First-principles data

We ran DFT-LDA on Hf2PtNiSi4 (Pm, #6) and found that its mean distance from the Hf site to its first shell of neighbours is 2.879 Å. We ran GGA-PBEsol on HfSi5C3Ge3 (Pm, #6) and found that its mean distance from the Hf site to its first shell of neighbours is 2.275 Å.